First-principles data

Si11C [P3m1] by LDA -> density of states within about 0.4 eV of the Fermi level 0.070 states/eV per atom
Al2 O5 Si1 [Pnnm], Pb_Al center (5-fold site), 1 in 8 by HSE06 -> lattice constant a 8.238 Å, lattice constant b 8.121 Å, lattice constant c 5.614 Å, mean distance from the doped site to its 5 nearest neighbours 2.181 Å, change in volume per atom 9.735 %
tolovkite (IrSbS) [P213], F_S center, 1 in 8 by HSE06 (remark: doubtful) -> calculated widest gap near the Fermi level 0.779 eV, net spin moment of the cell 0.250 μB, largest spin moment on one atom 0.063 μB
Cu2NiSnO4 [P2/m] by WC -> largest spin moment on one atom 1.538 μB
Ga6 Mo1 Nb1 Zr8 [I-42m] by HSE06 -> density of states within about 0.4 eV of the Fermi level 0.740 states/eV per atom, energy of mixing from Zr4NbGa3 and Zr4MoGa3 in the I4/mcm structure -4.380 meV/atom
Mo1 Nb1 Te8 W2 [P3m1], Nb_Te (q = 0) center (site 4 of 8), 36-atom cell by r2SCAN+rVV10 -> density of states within about 0.4 eV of the Fermi level 0.320 states/eV per atom
Al1 Ca3 Mg2 [Cmmm] by HSE06 -> density of states within about 0.4 eV of the Fermi level 0.599 states/eV per atom
In8 Se1, thin (100)-oriented layer, about 11 Å thick, with Ga for the outermost In by HSE06 -> density of states within about 0.2 eV of the Fermi level 0.356 states/eV per atom
Ba2 Bi1 Li2 Sb1 [P-6m2] by r2SCAN+rVV10 -> calculated widest gap near the Fermi level 0.984 eV, calculated gap between filled and empty levels 0.984 eV
ordered Cd0.6Zn0.4S0.6Se0.4 [Imm2], (100) facet, 6.0 Å film by r²SCAN -> surface energy 0.46 J/m²
Ir1 Ru5 Ti6 [Immm], Sc_Ti center (next to 2 Ir and 6 Ru), 1 in 12 by PET-OMat-S (machine-learned potential) -> substitution energy 0.04 eV
ScPdAu4 [C2/m], (010) surface, 8.6 Å film by v2-sregTM -> work function 4.88 eV